Within DFT-PBEsol, the band of the bend of OH bonded to Si (mixed with the Si-O stretch of OH bonded to Si; the lower in wavenumber of 2 such; 2 modes per cell) at the reacting site after the step O-H* + (O)2Hf(C5H5)(NMe2)* → (O)3Hf(C5H5)* + HNMe2 (earlier: HfCp(NMe2)3 binds at O-H and loses NMe2 as HNMe2, then the grafted group loses NMe2 as HNMe2 to another O-H) on amorphous SiO2 with 4.1 OH per nm² (1.5 nm² cell) (remark: such values missed their lab check in r2SCAN+rVV10; one small patch, and a learned potential made the glass; the product may have lower forms) is found to have an intensity-weighted average harmonic wavenumber of 857 cm^-1.